Simulation summary

## rock-salt ScAs (space group Fm-3m), +1% isotropic strain within the (001) plane
PET-OMat-S (machine-learned potential) results
energy relative to the unstrained cell: 2.575 meV/atom
mean in-plane stress, positive in tension: 1.954 GPa

## InGa5N6 (space group Cm), -0.5% isotropic strain within the (001) plane
PBEsol results
energy relative to the unstrained cell: 0.827 meV/atom
mean in-plane stress, positive in tension: -1.728 GPa

## Zn2InAl3O8 (space group Cm), +2% uniaxial strain along [100], other dimensions held
PBEsol+D3(BJ) results
energy relative to the unstrained cell: 4.257 meV/atom
uniaxial stress, positive in tension: 6.395 GPa

## ordered W0.5Mo0.5 (space group Cmme), +1% isotropic strain within the (010) plane
EAM (force field) results
energy relative to the unstrained cell: 4.864 meV/atom
mean in-plane stress, positive in tension: 4.841 GPa